{"compound": "bare Ti(0001)", "system": "ordered monolayer of the phosphonic acid C4H11O3P (R-PO(OH)2 → RPO3H* + ½ H2, R = butyl), 3.85 molecules per nm², 2 per cell", "method": "BEEF-vdW on rev-vdW-DF2 geometries", "remark": "this kind of calculation missed its lab check; r2SCAN+rVV10's magnetism here may be an artefact; such changes were mostly too negative; without spin, though the layer may be magnetic", "change in work function on coating [eV]": -1.92}
{"compound": "bare tetragonal W2N(001), of the β-Mo2N type", "system": "ordered monolayer of the amine C4H11N (R-NH2 → RNH2*, R = butyl), molecules packed at 3.64 per nm², 2 to a cell", "method": "BEEF-vdW on rev-vdW-DF2 geometries", "remark": "this kind of calculation missed its lab check; such changes were mostly too negative", "change in work function on coating [eV]": -1.99}
{"compound": "bare Al(111)", "system": "ordered monolayer of the phosphonic acid C8H19O3P (R-PO(OH)2 → RPO3H* + ½ H2, R = octyl), 4.84 molecules per nm², 1 per cell", "method": "BEEF-vdW on rev-vdW-DF2 geometries", "remark": "this kind of calculation missed its lab check; such changes were mostly too negative; a thicker slab binds a little more weakly", "change in work function on coating [eV]": -2.02}
{"compound": "bare (100)-oriented MgO surface", "system": "ordered monolayer of the amine C4H11N (R-NH2 → RNH2*, R = butyl), molecules packed at 3.79 per nm², 1 to a cell", "method": "r²SCAN+rVV10 on rev-vdW-DF2 geometries", "remark": "this kind of calculation missed its lab check; such changes were mostly too negative", "change in work function on coating (the step in the vacuum level, with no band bending) [eV]": -1.59}
{"compound": "clean wurtzite ZnO(10-10)", "system": "ordered monolayer of the carboxylic acid C3H6O2 (R-COOH → RCOO* + H*, R = ethyl, H* on a surface anion), molecules packed at 4.47 per nm², 3 to a cell", "method": "r²SCAN+rVV10 on rev-vdW-DF2 geometries", "remark": "this kind of calculation missed its lab check; such changes were mostly too negative", "change in work function on coating (the step in the vacuum level, with no band bending) [eV]": -0.45}
{"compound": "bare rutile TiO2(110)", "system": "ordered monolayer of the phosphonic acid C7H9O3P (R-PO(OH)2 → RPO3H* + H*, R = benzyl, H* on a surface anion), 3.49 molecules per nm², 2 per cell", "method": "rev-vdW-DF2", "remark": "this kind of calculation missed its lab check; sensitive to the slab's thickness; such changes were mostly too negative; protons moved, so the layer isn't quite the equation's product", "change in work function on coating (the step in the vacuum level, with no band bending) [eV]": -1.50}
{"compound": "bare Rh(111) substrate", "system": "ordered monolayer of the alcohol C8H18O (R-OH → RO* + ½ H2, R = octyl), molecules packed at 4.02 per nm², 1 to a cell", "method": "optB88-vdW on rev-vdW-DF2 geometries", "remark": "this kind of calculation missed its lab check; such changes were mostly too negative; noisy by about 0.05 eV", "change in work function on coating [eV]": -1.99}
{"compound": "pristine (001) surface of β-Mo2N", "system": "ordered monolayer of the carboxylic acid C5H10O2 (R-COOH → RCOO* + ½ H2, R = butyl), molecules packed at 5.54 per nm², 1 to a cell", "method": "optB88-vdW on rev-vdW-DF2 geometries", "remark": "this kind of calculation missed its lab check; r2SCAN+rVV10's magnetism here may be an artefact; such changes were mostly too negative; noisy by about 0.05 eV", "change in work function on coating [eV]": -0.98}
{"compound": "uncoated rutile-phase SnO2(110)", "system": "ordered monolayer of the carboxylic acid C13H23F3O2 (R-COOH → RCOO* + H*, R = 12,12,12-trifluorododecyl, H* on a surface anion), molecules packed at 2.33 per nm², 1 to a cell", "method": "r²SCAN+rVV10 on rev-vdW-DF2 geometries", "remark": "this kind of calculation missed its lab check; sensitive to the slab's thickness; such changes were mostly too negative", "change in work function on coating (the step in the vacuum level, with no band bending) [eV]": -1.13}
{"compound": "bare Ta(110) substrate", "system": "ordered monolayer of the carboxylic acid C12H25NO2 (R-COOH → RCOO* + ½ H2, R = 11-aminoundecyl), molecules packed at 3.72 per nm², 2 to a cell", "method": "BEEF-vdW on rev-vdW-DF2 geometries", "remark": "this kind of calculation missed its lab check; such changes were mostly too negative; a carboxylate has bent over, and binds through its carbon too", "change in work function on coating [eV]": -1.24}
{"compound": "bare (110)-oriented RuO2 surface", "system": "ordered monolayer of the alcohol C4H10O (R-OH → RO* + H*, R = butyl, H* on a surface anion), molecules packed at 2.55 per nm², 1 to a cell", "method": "rev-vdW-DF2", "remark": "this kind of calculation missed its lab check; r2SCAN+rVV10's magnetism here may be an artefact; such changes were mostly too negative; without spin, though the layer may be magnetic", "change in work function on coating [eV]": -0.97}
{"compound": "bare (110)-oriented NiAl surface", "system": "ordered monolayer of the phosphonic acid C11H23O3P (R-PO(OH)2 → RPO3H* + ½ H2, R = undec-10-enyl), molecules packed at 3.46 per nm², 2 to a cell", "method": "BEEF-vdW on rev-vdW-DF2 geometries", "remark": "this kind of calculation missed its lab check; such changes were mostly too negative", "change in work function on coating [eV]": -1.36}
{"compound": "hydroxylated α-quartz SiO2(0001) (9.7 geminal silanols/nm²)", "system": "ordered monolayer of the aminosilane C11H19NSi (O-H* + R-SiMe2(NMe2) → O-SiMe2R* + HNMe2, R = benzyl), molecules packed at 3.25 per nm², 2 to a cell", "method": "r²SCAN+rVV10 on rev-vdW-DF2 geometries", "remark": "this kind of calculation missed its lab check; such changes were mostly too negative", "change in work function on coating (the step in the vacuum level, with no band bending) [eV]": -1.08}
{"compound": "bare GaN(10-10)", "system": "ordered monolayer of the phosphonic acid C6H6F9O3P (R-PO(OH)2 → RPO3H* + H*, R = 1H,1H,2H,2H-perfluorohexyl, H* on a surface anion), 2.03 molecules per nm², 1 per cell", "method": "optB88-vdW on rev-vdW-DF2 geometries", "remark": "this kind of calculation missed its lab check; such changes were mostly too negative; protons moved, so the layer isn't quite the equation's product", "change in work function on coating (the step in the vacuum level, with no band bending) [eV]": 1.09}
{"compound": "bare Ir(111) substrate", "system": "ordered monolayer of the carboxylic acid C13H23F3O2 (R-COOH → RCOO* + ½ H2, R = 12,12,12-trifluorododecyl), molecules packed at 4.49 per nm², 2 to a cell", "method": "BEEF-vdW on rev-vdW-DF2 geometries", "remark": "this kind of calculation missed its lab check; such changes were mostly too negative", "change in work function on coating [eV]": 0.00}
{"compound": "bare tetragonal SrTiO3(001), TiO2-ended", "system": "ordered monolayer of the sulfonic acid C18H38O3S (R-SO3H → RSO3* + H*, R = octadecyl, H* on a surface anion), molecules packed at 4.95 per nm², 3 to a cell", "method": "optB88-vdW on rev-vdW-DF2 geometries", "remark": "this kind of calculation missed its lab check; such changes were mostly too negative", "change in work function on coating (the step in the vacuum level, with no band bending) [eV]": -0.41}
{"compound": "bare θ-TaN(0001), ending in Ta", "system": "ordered monolayer of the thiol C8H18S (R-SH → RS* + ½ H2, R = octyl), 4.48 molecules per nm², 1 per cell", "method": "rev-vdW-DF2", "remark": "this kind of calculation missed its lab check; such changes were mostly too negative", "change in work function on coating [eV]": -1.98}
{"compound": "bare Ni(111) substrate", "system": "ordered monolayer of the carboxylic acid C7HF5O2 (R-COOH → RCOO* + ½ H2, R = pentafluorophenyl), molecules packed at 2.75 per nm², 1 to a cell", "method": "r²SCAN+rVV10 on rev-vdW-DF2 geometries", "remark": "this kind of calculation missed its lab check; such changes were mostly too negative", "change in work function on coating [eV]": 0.22}
{"compound": "bare β-Ga2O3(010)", "system": "ordered monolayer of the alcohol C4H10O (R-OH → RO* + H*, R = butyl, H* on a surface anion), 4.37 molecules per nm², 3 per cell", "method": "r²SCAN+rVV10 on rev-vdW-DF2 geometries", "remark": "this kind of calculation missed its lab check; such changes were mostly too negative; includes a rearrangement of the surface", "change in work function on coating (the step in the vacuum level, with no band bending) [eV]": -1.23}
{"compound": "bare (100)-oriented TiC surface", "system": "ordered monolayer of the carboxylic acid C13H26O2 (R-COOH → RCOO* + ½ H2, R = dodecyl), molecules packed at 3.57 per nm², 1 to a cell", "method": "r²SCAN+rVV10 on rev-vdW-DF2 geometries", "remark": "this kind of calculation missed its lab check; such changes were mostly too negative", "change in work function on coating [eV]": -0.39}
{"compound": "bare WC(0001), ending in W", "system": "ordered monolayer of the thiol C10H5F17S (R-SH → RS* + ½ H2, R = 1H,1H,2H,2H-perfluorodecyl), 3.42 molecules per nm², 1 per cell", "method": "r²SCAN+rVV10 on rev-vdW-DF2 geometries", "remark": "this kind of calculation missed its lab check; such changes were mostly too negative", "change in work function on coating [eV]": -0.95}
{"compound": "bare Mo(110)", "system": "ordered monolayer of the sulfonic acid C10H5F17O3S (R-SO3H → RSO3* + ½ H2, R = 1H,1H,2H,2H-perfluorodecyl), 2.38 molecules per nm², 1 per cell", "method": "optB88-vdW on rev-vdW-DF2 geometries", "remark": "this kind of calculation missed its lab check; such changes were mostly too negative; noisy by about 0.05 eV", "change in work function on coating [eV]": -1.36}
{"compound": "4H-SiC(0001) with one OH on every top-layer Si atom", "system": "ordered monolayer of the silanetriol C4H12O3Si (O-H* + R-Si(OH)3 → O-Si(OH)2R* + H2O, R = butyl), molecules packed at 3.49 per nm², 2 to a cell", "method": "r²SCAN+rVV10 on rev-vdW-DF2 geometries", "remark": "this kind of calculation missed its lab check; on the hexagonally stacked one of this polytype's two terraces; such changes were mostly too negative; the silanes aren't cross-linked; the uncoated slab has two close forms, which differ in work function", "change in work function on coating (the step in the vacuum level, with no band bending) [eV]": -0.08}
{"compound": "bare Ru(0001) substrate", "system": "ordered monolayer of the amine C18H39N (R-NH2 → RNH2*, R = octadecyl), molecules packed at 5.29 per nm², 1 to a cell", "method": "r²SCAN+rVV10 on rev-vdW-DF2 geometries", "remark": "this kind of calculation missed its lab check; such changes were mostly too negative", "change in work function on coating [eV]": -3.27}